With HSE06, we obtain for tetragonal CrNb4V2SiO20 [P-4] a computed band gap of 3.21 eV.

With HSE06, we obtain for triclinic Tl4ZrO4 [P-1] a computed band gap of 2.52 eV.